Compound & Symmetry & System & Theory & Ionization potential [eV] \\
\hline
ordered GeS$_{0.5}$Te$_{0.5}$ & Cm, no. 8 & (010) face, 6.0 Å film & HSE03 & 5.26 \\
Si$_{3}$GeSn$_{2}$ & Imm2, no. 44 & (100) face, 8.2 Å film, hydrogen-capped & r2SCAN meta-GGA & 4.64 \\
GeSc2SeTe3 & Imm2 & (100) surface, 5.8 Å film & DFT (PBE) & 4.93 \\
NaMgAs & P4/nmm, no. 129 & (101) face, 11.2 Å film & rev-vdW-DF2 & 4.97 \\